Formula; Symmetry; Case; Functional; Remark; Result
HfSSe; -; neutral Hf vacancy in a sheet, 36-atom cell; WC; doubtful; ionisation energy 6.06 eV
N2NbV; Pmm2, #25; -; PBEsol; -; "shear modulus (VRH average) 242.0 GPa; isotropic Young's modulus in the Voigt–Reuss–Hill (VRH) scheme 586.4 GPa; polycrystalline Poisson's ratio ν (Hill average) 0.212"
GeN8Si5; Pm, #6; neutral vacancy on the N sublattice (V(N)) (site 2 of 8), cell size N_atoms = 28; PBEsol; doubtful: the moment doesn't fit the electron count, so bands are partly filled on this k-mesh; "M_tot per cell 0.875 Bohr magnetons; maximum atom-resolved spin moment 0.061 Bohr magnetons"
GePbSi14; P-42m, #111; In-for-Si substitution (In(Si)) (site 5 of 5), on 1 of 28 sublattice sites; HSE06; -; "calculated energy gap between occupied and unoccupied states 0.000 eV; maximum atom-resolved spin moment 0.084 Bohr magnetons"